First-principles data

r2SCAN ΔSCF on r2SCAN+rVV10 geometries gives a surface O atom (bonded to H and 2 La, and to Ta of the adsorbate; donating an H bond to O; 0.1 Å above the adsorbate-free surface's top heavy atom) beside the adsorbed product of the step O-H* + Ta(NMe2)5 → O-Ta(NMe2)4* + HNMe2 on (0001)-oriented hexagonal La₂O₃ with a hydroxylated surface carrying 10.0 OH sites per nm² (0.83 nm⁻² coverage) (remark: its lab check passed, but had no case like this; one of several forms of this termination; the surface is metastable, as it has a lower form; the substrate's O line converged slowly; the product may have lower forms; a little less sure, as it converged slowly) an O 1s core-level shift with respect to the substrate line of 2.55 eV and a relaxation contribution to the O 1s chemical shift with respect to the substrate peak of 1.08 eV.
LAK ΔSCF on r2SCAN geometries gives an O atom (neighbours Ga at 1.90 Å (which has 4 O), In at 2.15 Å (5 O), In at 2.17 Å (5 O)) in amorphous In-Ga-Zn oxide (In:Ga:Zn = 10:1:1) (defect-free, quenched sample 7) (remark: not checked against measurements; a learned potential made the glass) an oxygen 1s core-level binding energy minus its mean value in the film without defects of 0.22 eV.
r2SCAN ΔSCF on HSE06 geometries gives an O atom (bonded to 1 H at 0.97 Å, 1 Ga at 1.98 Å, 1 Zn at 2.22 Å and 1 In at 2.24 Å; bonded to the added H; 3.1 Å into the amorphous InGaZnO4 from the interface) at Mg on Ga's site with added H (charge 0; 3.3 Å into the amorphous InGaZnO4 from the interface) in a stack of SiO₂ on InGaZnO₄ (both amorphous, model 2) (remark: atoms' shifts narrowly missed their lab check; one small model of the interface) a ΔBE(O 1s) vs. the interior mean of defect-free amorphous InGaZnO₄ of 1.72 eV.
HSE06 ΔSCF on r2SCAN geometries gives Mg on In's site next to Ti on In's site in bixbyite In2O3 in Ia-3 (charge 0, on the In site with 6 O at 2.18 Å and the In site with 6 O at 2.13 to 2.23 Å, atom: O with 1 Ti at 2.06 Å, 2 In at 2.13 to 2.20 Å and 1 Mg at 2.15 Å, 2.1 Å from the defect) (remark: such values missed their lab check) a change in oxygen 1s binding energy from its perfect-crystal value of -0.22 eV.
HSE06 ΔSCF on r2SCAN geometries predicts that the O atom (of those within 4 Å) whose 1s level changes most at interstitial H (charge -1) in amorphous indium gallium oxide with an atomic In:Ga ratio of 2:1 (remark: not checked against measurements; a learned potential made the glass; without the cell's charged background, about 0.2 eV higher per unit of positive charge; some sites aren't minima in HSE06; some sites include a lasting rearrangement of the glass; most sites probably have a lower form) has an O 1s ⟨ΔE_b⟩ over 32 sites (zero at the mean O binding energy of the film without defects) of -0.34 eV, an O 1s binding energy minus its mean over O atoms in the defect-free film, lowest of 32 sites of -0.91 eV, an O 1s core-level shift (CLS) from the mean O 1s BE of the defect-free film, maximum across 32 sites of 0.58 eV, a mean O 1s binding-energy shift of the 10 sites coordinated by 2 In and 1 Ga, referenced to the mean for O in the defect-free film of -0.56 eV, a mean O 1s binding-energy shift of the 3 sites coordinated by 2 In and 2 Ga, referenced to the mean for O in the defect-free film of -0.25 eV and a mean O 1s binding energy of the 6 sites bound to 3 In minus that of all O atoms in the defect-free film of -0.25 eV.
PBEsol ΔSCF on HSE06 geometries predicts that an O atom (bonded to 2 Zn at 1.92 to 1.97 Å and 2 In at 2.13 to 2.35 Å; 5.0 Å from the defect's centre; 2.9 Å into the amorphous InGaZn4O7 from the interface) at an O vacancy (charge 0; 0.6 Å into the amorphous InGaZn4O7 from the interface) in a stack of a-HfO₂/a-InGaZn₄O₇ stack (remark: atoms' shifts narrowly missed their lab check; one small model of the interface) has a XPS binding-energy shift of O 1s from the same atom's defect-free value of 0.02 eV, an O 1s binding-energy shift excluding final-state screening, vs. the same atom with no defect of 0.02 eV and a core-hole screening contribution to the O 1s shift with respect to the same atom in the absence of the defect of 0.00 eV.
RPBE ΔSCF on r2SCAN+rVV10 geometries gives an O atom (bonded to H and Si, and to Mo of the surface) of intact adsorbed SiMe3(OH) on clean (110) surface of molybdenum (0.89 nm⁻² coverage) (remark: not checked against measurements) a core-level O 1s binding-energy shift (relative to O bonded to H and Si in gaseous SiMe3(OH), after adding the adsorbate-free surface's work function) of -0.88 eV.
HSE06 ΔSCF on r2SCAN geometries gives a defect pair of Zr substituting for Ga and the H interstitial in monoclinic Ga₂O₃ (charge 0, on the Ga site with 6 O at 1.94 to 2.07 Å, atom: O with 2 Ga at 1.86 Å and 1 Zr at 2.07 Å, 2.1 Å from the defect) (remark: such values missed their lab check) an oxygen 1s core-electron binding energy minus its value at the same site in the defect-free lattice of 0.21 eV and an O 1s XPS chemical shift vs. the mean of all oxygen sites in the defect-free crystal of 0.34 eV.
HSE06 ΔSCF predicts that an O atom (bonded to 3 Hf at 2.04 to 2.36 Å; 4.7 Å from the defect's centre; 3.3 Å into the amorphous HfO2 from the other interface) at an O vacancy (charge 0; 4.1 Å into the amorphous HfO2 from the interface) in a stack of a-HfO₂/a-Al₂O₃ stack (remark: atoms' shifts narrowly missed their lab check; one small model of the interface) has a ΔBE(O 1s) vs. the interior mean of defect-free amorphous HfO₂ of -0.38 eV.
HSE06 ΔSCF on r2SCAN+rVV10 geometries predicts that an O atom (in C2H3O2; bonded to C, and to Al of the surface) of reacted acetic acid (split into C2H3O2 (on Al) and H (on O)) on clean surface of Al₂O₃ in the amorphous phase (0.90 nm⁻² coverage) (remark: not checked against measurements; one small patch, and a learned potential made the glass; other products may be lower) has an O 1s core-electron binding energy shift (ΔCEBE) relative to O bound to C in an isolated AcOH molecule of -0.16 eV.
r2SCAN ΔSCF on r2SCAN+rVV10 geometries gives an O atom (in C5H10O2; bonded to C, and to Si of the surface) of reacted tBuCOOH (turned into C6H13O2 (with CH3 from the slab, on Si)) on amorphous SiO2 with 2.1 OSiMe3 and 2.1 OH per nm² (coverage 0.69 per nm²) (remark: not checked against measurements; one small patch, and a learned potential made the glass; the surface is metastable, as it has a lower form; other products may be lower) a core-level O 1s binding-energy shift (relative to O bonded to C in gaseous tBuCOOH) of -1.49 eV, an initial-state part of the O 1s shift (relative to O bonded to C in gaseous tBuCOOH) of -0.37 eV and a final-state (screening) part of the O 1s shift (relative to O bonded to C in gaseous tBuCOOH) of -1.12 eV.
PBEsol ΔSCF on HSE06 geometries predicts that an O atom (bonded to 4 Zr at 2.06 to 2.38 Å; 3.3 Å from the defect's centre; 2.6 Å into the amorphous ZrO2 from the interface) at interstitial H (charge +1; 2.4 Å into the amorphous ZrO2 from the interface) in a stack of a-ZrO₂/a-Al₂O₃ stack (remark: atoms' shifts narrowly missed their lab check; one small model of the interface) has a XPS binding-energy shift of O 1s from the same atom's defect-free value of 0.31 eV, an O 1s binding-energy shift excluding final-state screening, vs. the same atom with no defect of 0.29 eV and a core-hole screening contribution to the O 1s shift with respect to the same atom in the absence of the defect of 0.02 eV.
PBEsol ΔSCF on HSE06 geometries predicts that an O atom (bonded to 3 Al at 1.71 to 1.95 Å; 2.1 Å from the defect's centre; 0.9 Å into the amorphous Al2O3 from the interface) at an O vacancy (charge +2; 1.9 Å into the amorphous Al2O3 from the interface) in a stack of amorphous Al2O3 on β-Ga2O3(-201) (remark: atoms' shifts narrowly missed their lab check; one small model of the interface; the glass has partly ordered) has a XPS binding-energy shift of O 1s from the same atom's defect-free value of 1.09 eV, an O 1s binding-energy shift excluding final-state screening, vs. the same atom with no defect of 1.25 eV and a core-hole screening contribution to the O 1s shift with respect to the same atom in the absence of the defect of -0.16 eV.
r2SCAN ΔSCF gives an O atom (of a hydroxyl; neighbours Ga at 2.02 Å (which has 6 O), Zn at 2.08 Å (4 O); H at 0.987 Å; 0.99 Å from the defect) at interstitial H (charge +1; as a hydroxyl; nearest metals Zn at 2.3 Å, Ga at 2.5 Å, Ga at 2.6 Å, In at 2.6 Å and In at 2.9 Å) in amorphous oxide with a metal composition of In:Ga:Zn = 2:1:3 (remark: a learned potential made the glass; without the cell's charged background, about 0.2 eV higher per unit of positive charge) an oxygen 1s core-level binding energy minus its mean value in the film without defects of 1.19 eV.
RPBE ΔSCF on r2SCAN+rVV10 geometries gives an O atom (bonded to C, and to Ti of the surface; one of 4 alike) of intact adsorbed dicobalt hexacarbonyl tert-butylacetylene on pristine C54 TiSi₂(001) (0.64 nm⁻² coverage) (remark: not checked against measurements; the thin slab distorts; the surface is metastable, as it has a lower form; partly dissociated, with a bond stretched by over 18%) a ΔE_B(O 1s) + Φ(adsorbate-free surface), relative to gaseous Co2(CO)6(HC≡CtBu), O bonded to C of -4.95 eV.
HSE06 ΔSCF predicts that an O atom (bonded to 2 Si at 1.62 to 1.63 Å with an angle of 143°; 5.2 Å from the defect's centre; 4.5 Å into the amorphous SiO2 from the other interface) at an O vacancy (charge 0; 4.6 Å into the amorphous SiO2 from the interface) in a stack of Hf₀.₅Zr₀.₅O₂ (orthorhombic, (100) orientation) on SiO₂ (amorphous) (remark: atoms' shifts narrowly missed their lab check; one small model of the interface; the alloy is an ordered stand-in) has a XPS binding-energy shift of O 1s from the same atom's defect-free value of -0.03 eV.